Relaxed structures from a DFT study of interstitial N at the (011) twin boundary in MnP-type NiSi

They can include metastable forms and reference structures, such as a clean host or a free molecule. Learned potentials proposed many of the starting structures, and made any amorphous part.

A periodic cell (1 N, 48 Ni and 48 Si atoms), relaxed in r2SCAN:
97
Lattice="10.2221 0 0 0 10.034 0 0 0 11.1379" pbc="T T T"
Si 9.487 5.915 0.25
Si 4.367 9.254 0.231
Si 4.34 2.602 0.298
Si 9.487 2.56 0.251
Si 4.34 5.874 0.297
Si 9.508 9.254 0.256
Si 1.08 0.893 1.202
Si 6.188 0.907 1.175
Si 1.056 4.237 1.207
Si 6.192 4.237 1.184
Si 1.08 7.582 1.201
Si 6.188 7.569 1.174
Ni 7.798 2.564 1.734
Ni 7.798 5.909 1.733
Ni 7.796 9.256 1.725
Ni 2.655 2.573 1.801
Ni 2.655 5.901 1.8
Ni 2.683 9.255 1.784
Ni 5.212 2.579 2.45
Ni 5.212 5.897 2.449
Ni 5.219 9.255 2.42
Ni 0.115 2.549 2.46
Ni 0.115 5.926 2.46
Ni 0.114 9.253 2.467
Si 3.62 0.899 3.049
Si 8.749 0.91 3.031
Si 8.767 4.238 3.015
Si 3.621 7.576 3.049
Si 8.748 7.564 3.03
Si 3.598 4.238 3.068
Si 6.946 9.255 3.831
Si 6.904 2.639 3.902
Si 6.905 5.836 3.9
Si 1.751 2.545 4.003
Si 1.751 5.929 4.002
Si 1.819 9.254 3.975
Ni 5.296 0.943 4.533
Ni 5.297 7.534 4.533
Ni 0.2 4.237 4.571
Ni 5.29 4.238 4.557
Ni 0.148 0.734 4.669
Ni 0.147 7.742 4.668
Ni 2.744 0.915 5.248
Ni 7.863 1.069 5.162
Ni 7.893 4.238 5.237
Ni 7.863 7.406 5.161
Ni 2.744 7.56 5.248
Ni 2.735 4.239 5.256
Si 9.5 2.535 5.827
Si 4.343 2.576 5.844
Si 4.343 5.9 5.844
Si 9.501 5.94 5.826
Si 4.269 9.255 5.771
Ni 6.487 9.254 5.934
Si 8.986 9.255 5.942
Si 6.226 4.238 6.736
Si 1.122 0.881 6.79
Si 6.184 1.116 6.844
Si 1.038 4.237 6.776
Si 6.185 7.36 6.847
Si 1.121 7.594 6.79
Ni 2.652 2.592 7.351
Ni 7.835 2.552 7.379
Ni 2.651 5.882 7.35
Ni 7.836 5.923 7.379
Ni 2.739 9.254 7.382
N 8.776 9.253 7.731
Ni 0.118 2.525 8.035
Ni 0.119 5.949 8.034
Ni 5.203 2.682 8.077
Ni 5.202 5.793 8.078
Ni 0.425 9.256 8.139
Ni 5.218 9.256 8.066
Si 8.762 0.821 8.593
Si 3.652 0.933 8.612
Si 8.77 4.237 8.63
Si 3.651 7.542 8.613
Si 8.763 7.654 8.594
Si 3.563 4.238 8.662
Si 6.931 2.597 9.548
Si 6.932 5.877 9.547
Si 1.798 2.553 9.552
Si 1.798 5.922 9.551
Si 1.934 9.254 9.663
Si 6.696 9.254 9.717
Ni 5.3 0.987 10.139
Ni 0.214 4.238 10.136
Ni 5.298 4.237 10.148
Ni 5.3 7.489 10.138
Ni 0.218 0.895 10.15
Ni 0.219 7.58 10.15
Ni 2.781 0.928 10.845
Ni 7.872 0.866 10.752
Ni 2.733 4.239 10.832
Ni 7.887 4.237 10.824
Ni 2.781 7.547 10.845
Ni 7.871 7.607 10.752

A periodic cell (48 Ni and 48 Si atoms), relaxed in r2SCAN:
96
Lattice="10.2221 0 0 0 10.034 0 0 0 11.1379" pbc="T T T"
Si 9.465 2.55 0.244
Si 9.465 5.925 0.246
Si 4.367 9.255 0.247
Si 4.344 2.56 0.266
Si 4.344 5.916 0.266
Si 9.482 9.255 0.268
Si 1.077 0.883 1.189
Si 6.183 0.896 1.172
Si 1.066 4.237 1.206
Si 6.178 4.237 1.192
Si 1.076 7.592 1.189
Si 6.183 7.579 1.172
Ni 2.668 2.557 1.789
Ni 7.79 2.574 1.761
Ni 2.669 5.919 1.789
Ni 7.79 5.902 1.76
Ni 2.685 9.254 1.787
Ni 7.794 9.254 1.756
Ni 0.123 2.549 2.45
Ni 5.219 2.565 2.45
Ni 5.219 5.909 2.45
Ni 5.227 9.255 2.441
Ni 0.123 5.925 2.45
Ni 0.118 9.254 2.462
Si 8.747 0.911 3.035
Si 8.76 4.238 3.029
Si 8.747 7.564 3.036
Si 3.632 0.89 3.067
Si 3.613 4.238 3.051
Si 3.633 7.585 3.067
Si 6.908 2.614 3.93
Si 6.908 5.86 3.93
Si 6.96 9.254 3.863
Si 1.776 2.546 3.989
Si 1.776 5.928 3.989
Si 1.804 9.254 3.976
Ni 0.184 0.821 4.595
Ni 5.309 0.926 4.563
Ni 0.209 4.238 4.563
Ni 5.294 4.237 4.566
Ni 5.309 7.551 4.564
Ni 0.184 7.655 4.595
Ni 7.902 1.041 5.199
Ni 2.748 4.238 5.247
Ni 7.887 4.237 5.246
Ni 7.902 7.432 5.199
Ni 2.742 0.891 5.265
Ni 2.742 7.583 5.265
Si 9.503 2.563 5.837
Si 9.504 5.912 5.837
Si 4.303 9.255 5.82
Si 4.342 2.567 5.852
Si 4.342 5.908 5.851
Ni 6.569 9.254 5.99
Si 9.217 9.254 5.971
Si 6.212 4.237 6.747
Si 1.044 0.886 6.772
Si 1.073 4.237 6.769
Si 1.044 7.589 6.772
Si 6.214 1.109 6.881
Si 6.216 7.367 6.884
Ni 2.653 2.563 7.359
Ni 7.835 2.577 7.393
Ni 2.653 5.912 7.359
Ni 7.836 5.897 7.392
Ni 2.659 9.254 7.361
Ni 0.123 2.579 8.044
Ni 0.124 5.894 8.044
Ni 0.114 9.254 8.029
Ni 5.205 2.666 8.087
Ni 5.204 5.809 8.087
Ni 5.188 9.255 8.056
Si 8.729 0.816 8.582
Si 3.634 0.901 8.616
Si 3.633 7.575 8.617
Si 8.729 7.66 8.58
Si 3.563 4.238 8.652
Si 8.755 4.237 8.67
Si 6.934 9.254 9.442
Si 1.796 2.549 9.559
Si 6.924 2.585 9.579
Si 1.796 5.926 9.559
Si 6.924 5.889 9.578
Si 1.798 9.254 9.554
Ni 0.19 0.884 10.124
Ni 5.317 0.906 10.123
Ni 0.189 7.591 10.124
Ni 5.317 7.569 10.122
Ni 0.218 4.238 10.154
Ni 5.289 4.238 10.156
Ni 2.757 0.882 10.817
Ni 7.864 0.876 10.807
Ni 2.743 4.238 10.831
Ni 7.877 4.237 10.848
Ni 2.757 7.592 10.818
Ni 7.864 7.598 10.806

A periodic cell (1 N, 48 Ni and 48 Si atoms), relaxed in r2SCAN:
97
Lattice="10.2221 0 0 0 10.034 0 0 0 11.1379" pbc="T T T"
Si 6.112 0.845 0.417
Si 1 0.958 0.436
Si 1.003 4.16 0.437
Si 6.111 4.27 0.417
Si 1.008 7.575 0.4
Si 6.023 7.574 0.368
Ni 2.885 2.556 0.89
Ni 7.677 2.557 0.965
Ni 2.579 5.865 0.996
Ni 7.662 6.019 0.952
Ni 7.663 9.129 0.952
Ni 2.579 9.287 0.996
N 1.014 2.559 1.298
Ni 5.199 2.558 1.648
Ni 0.074 5.889 1.652
Ni 5.112 5.93 1.679
Ni 5.113 9.22 1.679
Ni 0.074 9.261 1.65
Si 8.645 0.662 2.185
Si 3.582 0.897 2.24
Si 3.581 4.218 2.239
Si 8.644 4.453 2.186
Si 3.498 7.576 2.255
Si 8.687 7.575 2.294
Si 1.222 2.558 3.087
Ni 8.948 2.557 3.096
Si 1.739 5.872 3.205
Si 6.803 5.912 3.186
Si 6.803 9.236 3.186
Si 1.738 9.278 3.203
Si 6.729 2.557 3.259
Ni 5.205 0.862 3.782
Ni 5.204 4.252 3.781
Ni 0.131 7.577 3.793
Ni 5.196 7.575 3.775
Ni 0.101 0.709 3.869
Ni 0.1 4.406 3.869
Ni 2.607 1.046 4.361
Ni 2.607 4.068 4.361
Ni 7.757 0.835 4.497
Ni 7.757 4.279 4.497
Ni 2.66 7.575 4.459
Ni 7.751 7.574 4.473
Si 4.211 5.882 5.028
Si 4.211 9.267 5.028
Si 4.28 2.557 5.055
Si 9.365 5.977 5.128
Si 9.365 9.173 5.129
Si 9.406 2.557 5.199
Si 0.985 0.868 6.001
Si 6.082 0.879 5.981
Si 0.988 4.248 5.999
Si 6.081 4.237 5.981
Si 1.005 7.574 6.014
Si 6.057 7.574 5.961
Ni 2.574 2.557 6.563
Ni 7.679 2.558 6.61
Ni 2.575 5.888 6.57
Ni 7.672 5.915 6.58
Ni 7.672 9.232 6.58
Ni 2.575 9.264 6.569
Ni 5.144 2.558 7.246
Ni 5.115 5.911 7.229
Ni 5.116 9.239 7.229
Ni 0.034 2.56 7.305
Ni 0.037 5.901 7.297
Ni 0.036 9.245 7.297
Si 3.54 0.885 7.829
Si 3.54 4.231 7.828
Si 3.516 7.576 7.823
Si 8.653 7.574 7.846
Si 8.649 0.872 7.855
Si 8.648 4.244 7.856
Si 6.8 5.937 8.732
Si 6.8 9.21 8.733
Si 1.746 2.558 8.774
Si 6.828 2.558 8.799
Si 1.727 5.897 8.78
Si 1.724 9.252 8.78
Ni 5.241 0.85 9.322
Ni 5.241 4.265 9.323
Ni 0.126 7.572 9.345
Ni 5.193 7.573 9.335
Ni 0.109 0.913 9.416
Ni 0.109 4.206 9.417
Ni 7.76 0.791 10.029
Ni 2.679 0.883 10.017
Ni 2.68 4.231 10.018
Ni 7.76 4.324 10.03
Ni 2.674 7.575 10.032
Ni 7.758 7.574 10.02
Si 4.394 2.558 10.505
Si 9.155 2.558 10.452
Si 4.258 5.89 10.617
Si 9.392 5.934 10.623
Si 9.393 9.214 10.619
Si 4.259 9.259 10.616

A periodic cell (48 Ni and 48 Si atoms), relaxed in r2SCAN:
96
Lattice="10.2221 0 0 0 10.034 0 0 0 11.1379" pbc="T T T"
Si 6.094 0.878 0.413
Si 0.967 0.962 0.449
Si 0.967 4.154 0.45
Si 6.095 4.237 0.414
Si 0.993 7.575 0.36
Si 6.024 7.575 0.378
Ni 7.664 6.003 0.943
Ni 7.664 9.147 0.943
Ni 2.574 2.558 1.001
Ni 7.648 2.557 0.974
Ni 2.584 5.918 0.986
Ni 2.584 9.232 0.986
Ni 0.074 5.915 1.639
Ni 0.074 9.234 1.638
Ni 5.119 2.557 1.669
Ni 5.114 5.9 1.671
Ni 5.114 9.249 1.671
Si 8.674 0.669 2.15
Si 8.675 4.446 2.148
Si 3.504 0.893 2.257
Si 3.504 4.224 2.257
Si 3.533 7.575 2.261
Si 8.672 7.575 2.283
Ni 9.029 2.557 3.039
Si 1.455 2.557 3.059
Si 6.763 2.557 3.21
Si 1.742 5.9 3.194
Si 6.802 5.904 3.179
Si 1.743 9.249 3.192
Si 6.802 9.244 3.179
Ni 0.14 0.735 3.831
Ni 5.201 0.886 3.765
Ni 5.202 4.229 3.765
Ni 0.14 4.379 3.831
Ni 0.125 7.577 3.785
Ni 5.208 7.575 3.783
Ni 2.644 0.958 4.435
Ni 2.645 4.157 4.435
Ni 7.771 0.853 4.467
Ni 7.77 4.261 4.466
Ni 2.67 7.575 4.467
Ni 7.755 7.574 4.465
Si 4.237 5.883 5.041
Si 4.237 9.266 5.041
Si 4.264 2.558 5.054
Si 9.368 5.951 5.099
Si 9.368 9.198 5.101
Si 9.42 2.558 5.167
Si 0.985 0.867 5.995
Si 6.092 0.888 5.963
Si 0.985 4.249 5.994
Si 6.093 4.226 5.963
Si 0.998 7.574 6.001
Si 6.073 7.574 5.979
Ni 2.578 2.558 6.568
Ni 7.687 2.557 6.589
Ni 2.583 5.887 6.58
Ni 7.679 5.902 6.58
Ni 7.679 9.246 6.58
Ni 2.583 9.262 6.58
Ni 5.145 2.558 7.243
Ni 5.129 5.893 7.241
Ni 5.129 9.256 7.241
Ni 0.033 2.558 7.274
Ni 0.029 5.909 7.269
Ni 0.029 9.238 7.269
Si 3.537 0.896 7.841
Si 3.537 4.221 7.841
Si 3.527 7.575 7.824
Si 8.638 7.574 7.838
Si 8.643 0.882 7.858
Si 8.643 4.232 7.857
Si 1.72 2.558 8.761
Si 6.827 2.558 8.783
Si 1.704 5.886 8.785
Si 6.805 5.896 8.764
Si 1.703 9.262 8.786
Si 6.804 9.252 8.764
Ni 5.217 0.896 9.35
Ni 0.115 7.574 9.32
Ni 5.203 7.574 9.337
Ni 0.102 0.902 9.362
Ni 0.102 4.215 9.362
Ni 5.218 4.22 9.35
Ni 2.65 0.895 10.043
Ni 7.778 0.872 10.045
Ni 2.65 4.22 10.043
Ni 7.778 4.243 10.045
Ni 2.679 7.574 10.014
Ni 7.75 7.574 10.012
Si 4.258 2.558 10.614
Si 4.257 5.885 10.609
Si 9.385 5.923 10.59
Si 9.384 9.227 10.588
Si 4.256 9.264 10.608
Si 9.395 2.558 10.726

A periodic cell (1 N, 48 Ni and 48 Si atoms), relaxed in r2SCAN:
97
Lattice="10.2221 0 0 0 10.034 0 0 0 11.1379" pbc="T T T"
Si 0.902 0.726 0.541
Si 6.023 4.107 0.545
Si 5.997 0.741 0.588
Si 0.888 4.022 0.587
Si 6.006 7.398 0.554
Si 1.084 7.38 0.924
Ni 7.601 2.431 1.149
Ni 7.67 5.762 1.133
Ni 2.511 2.398 1.153
Ni 2.544 5.631 1.247
Ni 2.518 9.139 1.166
Ni 7.577 9.087 1.18
Ni 5.07 2.429 1.831
Ni 10.158 2.372 1.836
Ni 5.062 5.74 1.842
Ni 5.056 9.077 1.843
Ni 10.158 9.108 1.821
Ni 10.178 5.673 1.918
Si 8.53 0.742 2.418
Si 3.479 0.752 2.432
Si 8.56 4.064 2.438
Si 3.456 7.407 2.414
Si 8.58 7.415 2.422
Si 3.472 4.022 2.487
Si 1.627 2.4 3.345
Si 6.753 5.752 3.331
Si 6.736 2.425 3.351
Si 1.634 5.719 3.421
Si 1.626 9.126 3.362
Si 6.727 9.087 3.373
Ni 5.146 0.747 3.942
Ni 0.015 0.752 3.895
Ni 0.029 7.43 3.939
Ni 5.131 7.403 3.936
Ni 0.02 4.048 3.961
Ni 5.151 4.095 3.956
Ni 2.604 0.75 4.611
Ni 7.673 0.754 4.61
Ni 7.686 4.088 4.622
Ni 2.567 7.441 4.614
Ni 7.695 7.411 4.617
Ni 2.578 4.048 4.656
Si 4.191 2.417 5.216
Si 9.279 2.399 5.207
Si 9.309 5.746 5.204
Si 4.15 5.756 5.222
Si 4.199 9.095 5.186
Si 9.273 9.126 5.156
Si 0.91 0.779 6.068
Si 5.994 0.759 6.137
Si 5.99 4.098 6.14
Si 6.005 7.422 6.124
Si 0.885 7.462 6.147
Si 0.876 4.079 6.159
Ni 2.502 2.433 6.725
Ni 7.597 2.435 6.72
Ni 7.599 5.731 6.696
Ni 2.512 9.118 6.674
Ni 7.574 9.136 6.679
Ni 2.479 5.768 6.752
Ni 10.136 9.224 7.282
Ni 5.051 2.431 7.408
Ni 10.153 2.37 7.396
Ni 5.023 5.776 7.41
Ni 10.178 5.785 7.404
Ni 5.047 9.09 7.392
Si 8.477 7.448 7.886
Si 3.474 0.757 7.964
Si 8.508 0.751 7.989
Si 3.438 4.1 8.005
Si 8.595 4.095 7.978
Si 3.422 7.435 8.011
Si 1.669 9.192 8.801
Si 1.614 2.385 8.908
Si 6.727 2.45 8.918
Si 6.731 5.749 8.895
Si 6.726 9.101 8.918
Si 1.502 5.782 9.078
Ni 10.079 7.893 9.252
Ni 0.005 0.683 9.484
Ni 5.13 0.745 9.507
Ni 0.012 4.011 9.507
Ni 5.13 4.098 9.497
Ni 5.151 7.416 9.507
Ni 2.596 0.742 10.179
Ni 7.644 0.774 10.191
Ni 2.563 4.052 10.193
Ni 7.719 4.109 10.173
Ni 7.691 7.394 10.166
Ni 2.647 7.564 10.198
N 0.706 6.765 10.443
Si 4.196 2.421 10.774
Si 9.281 2.37 10.774
Si 4.148 5.743 10.78
Si 9.403 5.774 10.762
Si 4.221 9.116 10.788
Si 9.191 9.177 10.812

A periodic cell (1 N, 48 Ni and 48 Si atoms), relaxed in r2SCAN:
97
Lattice="10.2221 0 0 0 10.034 0 0 0 11.1379" pbc="T T T"
Si 0.923 0.874 0.41
Si 5.985 0.855 0.427
Si 6 7.548 0.447
Si 0.903 4.178 0.483
Si 5.989 4.21 0.458
Si 0.88 7.562 0.472
Ni 2.521 2.526 1.026
Ni 7.578 2.504 1.018
Ni 2.481 5.885 1.043
Ni 7.616 5.87 1.045
Ni 2.508 9.217 1.024
Ni 7.593 9.259 1.001
Ni 5.042 2.526 1.703
Ni 10.18 2.485 1.72
Ni 5.053 5.888 1.722
Ni 10.149 5.865 1.73
Ni 5.034 9.218 1.699
Ni 10.173 9.297 1.669
Si 8.56 4.145 2.25
Si 8.549 7.603 2.223
Si 3.462 0.852 2.292
Si 8.549 0.867 2.309
Si 3.462 4.215 2.291
Si 3.437 7.548 2.316
Si 1.685 2.501 3.207
Si 6.709 2.515 3.212
Si 1.605 5.882 3.235
Si 6.729 5.894 3.242
Si 1.65 9.268 3.199
Si 6.71 9.264 3.182
Ni 0.036 7.713 3.649
Ni 5.12 0.849 3.826
Ni 0.027 0.907 3.82
Ni 0.05 4.069 3.762
Ni 5.139 4.224 3.817
Ni 5.124 7.551 3.816
Si 9.17 5.876 4.433
Ni 7.666 7.66 4.433
Ni 2.595 0.844 4.51
Ni 7.669 0.863 4.502
Ni 2.597 4.219 4.481
Ni 7.68 4.162 4.469
Ni 2.52 7.538 4.513
Si 4.2 2.545 5.076
Si 9.278 2.531 5.125
Si 4.186 5.893 5.114
Si 4.165 9.196 5.102
Si 9.297 9.281 5.071
Si 5.984 0.847 6.027
Si 0.908 0.881 6.028
Si 0.959 4.116 5.972
Si 6.04 4.236 6.019
N 9.643 6.367 6.005
Si 0.752 7.545 5.969
Si 6.036 7.551 6.008
Ni 2.538 2.51 6.598
Ni 7.586 2.523 6.607
Ni 2.477 5.906 6.618
Ni 7.768 5.92 6.628
Ni 2.47 9.178 6.614
Ni 7.615 9.236 6.604
Ni 5.059 2.552 7.276
Ni 10.175 2.57 7.308
Ni 5.079 5.885 7.284
Ni 5.049 9.194 7.289
Ni 10.163 9.243 7.282
Ni 0.022 5.478 7.478
Si 3.461 0.827 7.851
Si 8.569 0.873 7.871
Si 3.453 4.221 7.867
Si 3.446 7.533 7.892
Si 8.562 7.618 7.944
Si 8.511 4.114 7.969
Si 1.668 2.526 8.796
Si 6.706 2.523 8.819
Si 6.777 5.883 8.794
Si 1.604 9.213 8.805
Si 6.718 9.217 8.809
Si 1.665 5.853 8.87
Ni 5.128 0.85 9.375
Ni 0.032 0.888 9.371
Ni 5.136 4.231 9.388
Ni 0.027 7.535 9.408
Ni 5.141 7.517 9.384
Ni 0.04 4.117 9.476
Ni 2.598 0.846 10.051
Ni 7.677 0.851 10.056
Ni 2.6 4.183 10.097
Ni 7.676 4.191 10.105
Ni 2.573 7.556 10.092
Ni 7.695 7.562 10.104
Si 4.194 2.529 10.639
Si 4.186 9.206 10.639
Si 9.305 9.249 10.642
Si 9.282 2.492 10.694
Si 4.172 5.878 10.676
Si 9.294 5.851 10.651

A periodic cell (1 N, 48 Ni and 48 Si atoms), relaxed in r2SCAN:
97
Lattice="10.2221 0 0 0 10.034 0 0 0 11.1379" pbc="T T T"
Si 6.173 0.808 0.122
Si 1.083 0.902 0.062
N 0.266 2.484 0.073
Si 1.085 4.07 0.072
Si 6.175 4.18 0.12
Si 6.137 7.512 0.117
Si 1.05 7.508 0.158
Ni 2.851 2.495 0.718
Ni 2.648 5.807 0.716
Ni 7.763 5.875 0.693
Ni 7.765 9.149 0.694
Ni 2.647 9.219 0.717
Ni 7.689 2.493 0.754
Ni 5.259 2.496 1.39
Ni 0.118 5.757 1.372
Ni 5.192 5.835 1.391
Ni 5.192 9.188 1.391
Ni 0.117 9.256 1.373
Ni 9.991 2.504 1.892
Si 8.65 0.729 2.036
Si 3.62 0.839 2.003
Si 3.62 4.153 2.003
Si 8.643 4.264 2.036
Si 3.588 7.512 1.95
Si 8.761 7.511 1.958
Si 1.777 2.496 2.866
Si 6.901 2.494 2.943
Si 1.786 5.821 2.911
Si 6.866 5.857 2.904
Si 1.783 9.202 2.912
Si 6.868 9.167 2.904
Ni 5.29 0.823 3.51
Ni 5.29 4.165 3.51
Ni 0.19 7.511 3.47
Ni 5.268 7.511 3.478
Ni 0.162 0.746 3.567
Ni 0.16 4.248 3.571
Ni 2.725 0.839 4.189
Ni 7.828 0.788 4.208
Ni 2.726 4.15 4.19
Ni 7.826 4.202 4.209
Ni 2.737 7.511 4.151
Ni 7.831 7.511 4.161
Si 9.438 2.495 4.713
Si 4.333 2.494 4.769
Si 4.325 5.837 4.755
Si 9.44 5.891 4.79
Si 9.44 9.134 4.786
Si 4.326 9.187 4.753
Si 1.036 0.807 5.712
Si 6.149 0.812 5.707
Si 1.037 4.183 5.714
Si 6.147 4.177 5.708
Si 1.071 7.511 5.666
Si 6.138 7.511 5.667
Ni 2.641 2.494 6.275
Ni 7.769 2.495 6.27
Ni 2.657 5.839 6.273
Ni 7.74 5.87 6.27
Ni 2.656 9.184 6.271
Ni 7.74 9.15 6.268
Ni 0.102 5.89 6.95
Ni 0.101 9.131 6.947
Ni 0.084 2.494 6.95
Ni 5.208 2.493 6.955
Ni 5.195 5.853 6.955
Ni 5.195 9.17 6.954
Si 3.612 0.822 7.529
Si 8.706 0.789 7.491
Si 3.612 4.166 7.53
Si 8.707 4.199 7.493
Si 3.598 7.512 7.546
Si 8.711 7.511 7.566
Si 1.775 2.494 8.453
Si 6.879 2.493 8.469
Si 1.795 5.858 8.463
Si 6.88 5.877 8.455
Si 6.879 9.144 8.452
Si 1.795 9.163 8.46
Ni 0.174 0.734 8.952
Ni 5.303 0.805 9.045
Ni 5.304 4.183 9.045
Ni 0.174 4.253 8.957
Ni 0.183 7.51 9.082
Ni 5.272 7.51 9.068
Ni 2.752 0.823 9.71
Ni 7.838 0.757 9.72
Ni 2.75 4.164 9.712
Ni 7.84 4.227 9.72
Ni 2.726 7.511 9.761
Ni 7.85 7.513 9.757
Si 9.237 2.491 9.992
Si 4.398 2.495 10.288
Si 4.331 5.831 10.335
Si 9.48 5.82 10.347
Si 4.332 9.191 10.335
Si 9.481 9.201 10.346

A periodic cell (48 Ni and 48 Si atoms), relaxed in r2SCAN:
96
Lattice="10.2221 0 0 0 10.034 0 0 0 11.1379" pbc="T T T"
Si 1.045 0.822 0.119
Si 6.156 0.822 0.119
Si 1.045 4.167 0.119
Si 6.156 4.166 0.119
Si 1.045 7.511 0.119
Si 6.156 7.511 0.119
Ni 2.647 2.494 0.707
Ni 7.758 2.494 0.707
Ni 2.647 5.839 0.707
Ni 7.758 5.839 0.708
Ni 2.647 9.184 0.707
Ni 7.758 9.184 0.708
Ni 0.092 2.494 1.388
Ni 5.203 2.494 1.388
Ni 0.092 5.838 1.388
Ni 5.203 5.838 1.388
Ni 0.092 9.183 1.388
Ni 5.203 9.183 1.388
Si 3.601 0.822 1.976
Si 8.712 0.822 1.976
Si 3.601 4.167 1.976
Si 8.712 4.167 1.976
Si 3.601 7.511 1.976
Si 8.712 7.511 1.976
Si 1.773 2.494 2.904
Si 6.884 2.494 2.904
Si 1.773 5.839 2.904
Si 6.884 5.839 2.904
Si 1.773 9.183 2.904
Si 6.884 9.183 2.904
Ni 0.171 0.822 3.492
Ni 5.282 0.822 3.492
Ni 0.171 4.167 3.492
Ni 5.282 4.167 3.492
Ni 0.171 7.512 3.492
Ni 5.282 7.512 3.492
Ni 2.727 0.822 4.173
Ni 7.838 0.822 4.173
Ni 2.727 4.166 4.173
Ni 7.838 4.166 4.173
Ni 2.727 7.511 4.173
Ni 7.838 7.511 4.173
Si 4.329 2.494 4.761
Si 9.44 2.494 4.761
Si 4.329 5.839 4.761
Si 9.44 5.839 4.761
Si 4.329 9.184 4.761
Si 9.44 9.184 4.761
Si 1.045 0.822 5.688
Si 6.156 0.822 5.688
Si 1.045 4.167 5.688
Si 6.156 4.166 5.688
Si 1.045 7.511 5.688
Si 6.156 7.511 5.688
Ni 2.647 2.494 6.276
Ni 7.758 2.494 6.276
Ni 2.647 5.839 6.276
Ni 7.758 5.839 6.276
Ni 2.647 9.184 6.276
Ni 7.758 9.184 6.276
Ni 0.092 2.494 6.957
Ni 5.203 2.494 6.957
Ni 0.092 5.838 6.957
Ni 5.203 5.838 6.957
Ni 0.092 9.183 6.957
Ni 5.203 9.183 6.957
Si 3.601 0.822 7.545
Si 8.712 0.822 7.545
Si 3.601 4.167 7.545
Si 8.712 4.167 7.545
Si 3.601 7.511 7.545
Si 8.712 7.511 7.545
Si 1.773 2.494 8.473
Si 6.884 2.494 8.473
Si 1.773 5.839 8.473
Si 6.884 5.839 8.473
Si 1.773 9.183 8.473
Si 6.884 9.183 8.473
Ni 0.171 0.822 9.061
Ni 5.282 0.822 9.061
Ni 0.171 4.167 9.061
Ni 5.282 4.167 9.061
Ni 0.171 7.512 9.061
Ni 5.282 7.512 9.061
Ni 2.727 0.821 9.742
Ni 7.838 0.821 9.742
Ni 2.727 4.166 9.742
Ni 7.838 4.166 9.741
Ni 2.727 7.511 9.742
Ni 7.838 7.511 9.742
Si 4.329 2.494 10.329
Si 9.44 2.494 10.329
Si 4.329 5.839 10.33
Si 9.44 5.839 10.33
Si 4.329 9.184 10.33
Si 9.44 9.184 10.33
